Simulation summary

gas-phase insertion WH2Cp2 + GeH2 → WH(GeH3)Cp2 / PW6B95-D3(BJ)//ωB97X-D3(BJ) (remark: the same calculation in ωB97M-V missed its lab check on transition metals' reaction enthalpies) / heat of reaction ΔH at 298 K -203.3 kJ mol⁻¹